## L12 ZrIr₃
DFT-PBEsol results
density: 18.24 g/cm³
mean distance to the nearest neighbour: 2.780 Å
lattice constant a: 3.932 Å
mean distance from the Ir site to its 12 nearest neighbours: 2.780 Å
experiment: a = 3.943 Å (Cu3Au type)

## MgNbCo₂ (P4/mmm, no. 123)
DFT-r2SCAN results
density: 6.730 g/cm³
mean distance to the nearest neighbour: 2.617 Å
lattice constant a: 3.051 Å
lattice constant c: 6.231 Å
mean distance from the Co site to its 12 nearest neighbours: 2.772 Å

## TiVGe (P-62m, no. 189)
DFT-r2SCAN results
density: 6.215 g/cm³
mean distance to the nearest neighbour: 2.567 Å
lattice constant a: 6.863 Å
lattice constant c: 3.369 Å
shortest distance from V to another atom: 2.475 Å

## Li6SbAs (P-6m2), 1 + 1 superlattice
DFT-PBEsol results
density: 2.823 g/cm³
mean distance to the nearest neighbour: 2.583 Å
lattice constant a: 4.497 Å
lattice constant c: 8.003 Å
mean distance from Sb to its 11 nearest neighbours: 2.810 Å
mean distance from As to its 11 nearest neighbours: 2.759 Å